DFT-PBEsol run on Be2Cd2Te5Zn (space group R3m) finished: mean electron mass = 0.12 m_e
DFT (LDA) run on Pd3Zr (space group Pm-3m), fixed TiPd3 cell finished: computed band gap = 0.0 eV
DFT (r2SCAN) run on SrCaRh4Sn4 (space group Cmmm), +1.5% uniaxial strain along [001] finished: lowest optical phonon at the zone centre (negative if imaginary) = 55.35 cm⁻¹
HSE03 run on zirconium carbosulfide MAX phase, biaxially strained by +1.5% in the (10-10) plane finished: density of states within about 0.2 eV of the Fermi level = 0.195 states/eV per atom
DFT-PBEsol run on Nb2Ta2W (space group I4mm) finished: volume = 17 Å³/atom
hybrid DFT (HSE06) run on Zr3RhNi2 (space group P4/mmm) finished: computed band gap = 0.0 eV
DFT-PBEsol run on AsClF4Fr2O (space group I4mm) finished: mean electronic relative permittivity = 2.417, long-wavelength refractive index (mean over directions) = 1.555, birefringence (extraordinary less ordinary index) = 0.016
TASK run on CsRbCa2Sb2 (space group P4mm) finished: computed smallest direct gap = 3.021 eV
DFT-PBEsol run on Nb2W2C3 (space group Imm2) finished: energy of formation = -0.3 eV/atom
HSE06+BSE run on CsRbHOI (space group Cm) finished: binding energy of the lowest direct exciton = 0.768 eV, energy of the lowest bright exciton = 3.951 eV, refractive index at 589 nm with excitons = 1.808
DFT-PBEsol run on CuAuSn (space group F-43m) finished: elastic constant C44 = 20.03 GPa, Poisson's ratio (Hill average) = 0.416, longitudinal speed of sound in a polycrystal = 3.399 km/s, transverse speed of sound in a polycrystal = 1.290 km/s, elastic Debye temperature = 164.4 K
r2SCAN+rVV10 run on Ag2MgS4Si (space group I-4) finished: computed band gap = 2.3 eV